transition state 1 in the aqueous-phase Sn–O scission of the SnO model cluster Sn(OH)-OSnOH by H3PO4, 3 further explicit waters, etchant at 1 mol/L, a path on which the metal first binds the new group; at this point: Sn-O forms; ωB97M-V/SMD//B3LYP-D4; Wiberg bond order between the central Sn and the leaving O: 0.48; IAO atomic charge at the Sn centre: 1.13 e; IAO charge q(O) of the leaving atom: -0.86 e; Sn-O WBO (bond being formed): 0.10
the second transition state in the aqueous cleavage of the Sn-O bond of Sn(OH)3-OSn(OH)3 (a cluster model of SnO2) by NH2OH (by its O), 3 further explicit waters, etchant at 1 mol/L, a path on which the metal first binds the new group; at this point: Sn-O breaks; ωB97M-V/SMD//B3LYP-D4; Wiberg bond order between the central Sn and the leaving O: 0.03; IAO atomic charge at the Sn centre: 1.96 e; IAO charge q(O) of the leaving atom: -0.89 e